According to r2SCAN+rVV10, Mg-Ti co-doped wurtzite AlN with 16.7% Mg and 16.7% Ti on the cation sites ((0001) growth plane, +2% biaxial strain, disorder represented by a single quasi-random Al32Mg8Ti8N48 supercell) (remark: not checked against measurements) has a longitudinal sound velocity v33^D of 8.81 km/s. At the LDA level, Zn-Si co-doped wurtzite GaN with 4.17% Zn and 4.17% Si on the cation sites (unstressed, disorder represented by a single Ga44Zn2Si2N48 quasirandom cell) (remark: not checked against measurements) shows a longitudinal sound velocity v33^D of 8.20 km/s. At the r2SCAN level, the wurtzite polymorph of Al0.75Sc0.25N with P substituting for 2.08 of every 100 anions (unstressed, disorder represented by a single Al36Sc12PN47 quasirandom cell) shows a longitudinal sound velocity v33^D of 9.37 km/s. According to HSE06, wurtzite Al0.75Sc0.25N containing 4.17 at.% yttrium relative to total cations (unstressed, disorder represented by a single Al34Sc12Y2N48 quasirandom cell) has a longitudinal sound velocity v33^D of 9.05 km/s. At the r2SCAN level, wurtzite AlN with La on 16.7% of the cation sites, with the dopants filling whole columns along c (stress-free, Al40La8N48 cell) shows a longitudinal sound velocity v33^D of 9.39 km/s. According to LDA, wurtzite GaN containing 50 at.% scandium relative to total cations ((0001) growth plane, 0% biaxial strain, disorder represented by a single quasi-random Ga24Sc24N48 supercell) (remark: not checked against measurements) has a longitudinal sound velocity v33^D of 6.46 km/s. According to HSE06, wurtzite ZnO containing 25 at.% cadmium relative to total cations (unstressed, disorder represented by a single Zn36Cd12O48 quasirandom cell) (remark: not checked against measurements) has a longitudinal sound velocity v33^D of 5.83 km/s. At the PBEsol level, wurtzite GaN with Zn on 4.17% of the cation sites and Hf on 4.17% of the cation sites (stress-free, one quasi-random Ga44Zn2Hf2N48 cell) (remark: not checked against measurements) shows a longitudinal sound velocity v33^D of 7.53 km/s. At the LDA level, wurtzite GaN with Dy on 25% of the cation sites (stress-free, one quasi-random Ga36Dy12N48 cell) (remark: not checked against measurements) shows a longitudinal sound velocity v33^D of 6.20 km/s. At the r2SCAN+rVV10 level, wurtzite GaN with Er on 41.7% of the cation sites (stress-free, one quasi-random Ga28Er20N48 cell) (remark: not checked against measurements) shows a longitudinal sound velocity v33^D of 5.41 km/s. According to LDA, wurtzite Al0.75Sc0.25N with Ga on 16.7% of the cation sites (stress-free, one quasi-random Al28Sc12Ga8N48 cell) has a longitudinal sound velocity v33^D of 8.61 km/s. At the LDA level, Mg-Hf co-doped wurtzite GaN with 16.7% Mg and 16.7% Hf on the cation sites ((0001) growth plane, -2% biaxial strain, disorder represented by a single quasi-random Ga32Mg8Hf8N48 supercell) (remark: not checked against measurements) shows a longitudinal sound velocity v33^D of 6.82 km/s. At the LDA level, Ca-Si co-doped wurtzite GaN with 8.33% Ca and 8.33% Si on the cation sites ((0001) growth plane, +2% biaxial strain, disorder represented by a single quasi-random Ga40Ca4Si4N48 supercell) (remark: not checked against measurements) shows a longitudinal sound velocity v33^D of 7.61 km/s. According to r2SCAN+rVV10, wurtzite AlN containing 33.3 at.% lutetium relative to total cations ((0001) growth plane, -3% biaxial strain, disorder represented by a single quasi-random Al32Lu16N48 supercell) (remark: not checked against measurements) has a longitudinal sound velocity v33^D of 6.99 km/s. At the r2SCAN level, wurtzite AlN containing 16.7 at.% lutetium relative to total cations (unstressed, disorder represented by a single Al40Lu8N48 quasirandom cell) shows a longitudinal sound velocity v33^D of 8.20 km/s. According to HSE06, wurtzite AlN with Mg on 25% of the cation sites and Ta on 12.5% of the cation sites (stress-free, one quasi-random Al30Mg12Ta6N48 cell) has a longitudinal sound velocity v33^D of 7.88 km/s.